First-principles data

## AgSbS in C2/m
r²SCAN results
mean distance from the S site to its 5 nearest neighbours: 2.756 Å